DFT results

[r²SCAN] Ti₃Cu₄ (I4/mmm, no. 139): magnetic moment = 0.1 μB per atom
[MACE-MPA-0 (machine-learned potential)] bismuth oxyfluoride (BiOF) (R3̄m, no. 166): bulk modulus = 52 GPa
[WC] TaNbZn4Tl2 (P4/mmm), -1% biaxial strain in the (110) plane: N(E) within ~0.4 eV of EF = 0.314 states/eV per atom
[vdW-DF] PtCu₆Al₇ (P2/m, no. 10) (remark: doubtful: it includes the strain energy of another functional's geometry): formation energy = -0.2 eV atom⁻¹
[r²SCAN] V₇Rh (I4/mmm, no. 139), biaxial ε∥ = -3%, (001) plane: atomic volume = 13 Å³ per atom
[r²SCAN] Zr5TaSiC3 (P3m1): N(E) within ~0.2 eV of EF = 0.518 states/eV per atom
[r²SCAN] AgCu₂VSe₄ (P4̄2m, no. 111) (remark: without LO-TO splitting): maximum zone-center phonon frequency (no LO-TO splitting) = 339 1/cm
[MACE-MPA-0+D3(BJ) (machine-learned potential)] NaLi₂Rh₃O₆ (R3̄, no. 148): lowest optical phonon frequency at Γ (imaginary shown as negative) = 69.06 1/cm